First-principles data

antipolar orthorhombic (Pbca) HfO2 with Al on 9.38% of the cation sites and P on 9.38% of the cation sites, stress-free, one quasi-random Hf26Al3P3O64 cell by r2SCAN+rVV10 => ECN of Al 4.7, mean bond length around Al 1.889 Å, ECN of Hf 6.4, mean bond length around Hf 2.117 Å, ECN of P 3.9, mean bond length around P 1.564 Å
reaction TiCp2* → Ti(cyclo[CCHCHCHCH])(Cp)* + H* on Si/Ti-terminated Ti5Si3(0001) by optB88-vdW//rev-vdW-DF2 (remark: the same calculation in rev-vdW-DF2 missed its lab check; the program warned about an electronic state) => forward activation barrier from the adsorbed reactant 0.78 eV
InAl3As4 (P-43m), interstitial Fe, an ordered alloy by DD-RSH-CAM (remark: a lower state may be missing; less sure for a partly filled d or f shell; this method missed its lab check) => (2+/1+) CTL above the VBM 1.48 eV, (2+/1+) CTL below the CBM 0.78 eV, (1+/0) CTL above the VBM 2.10 eV, donor ionization energy (1+/0) 0.16 eV
bare C54-phase TiSi₂(001), C atom (bonded to 2 H, N and C; one of 6 alike) of intact adsorbed Ta(NtBu)(NEt2)3, coverage 0.64 per nm² by r2SCAN+rVV10 (remark: the thin slab distorts; the surface is metastable, as it has a lower form; partly dissociated, with a bond stretched by over 18%; at best metastable, as a reacted form is lower; a bond of the surface opens) => length of the shortest carbon–hydrogen bond 1.09 Å, longest C–H bond length 1.10 Å, d(C–N) 1.49 Å, internuclear distance of the carbon-carbon bond 1.53 Å, height relative to the topmost heavy atom of the surface before adsorption 3.0 Å